Calculated properties

Calculations on Mg2In8Bi [P4/mmm] with r²SCAN yield a shear modulus of elasticity of 7.5 GPa, a Young's modulus E of 21.3 GPa, a negative ratio of transverse to axial strain of 0.42, a D_calc of 6.72 g cm⁻³, a bulk modulus of 41.8 GPa and an elastic anisotropy index Aᵁ of 0.36.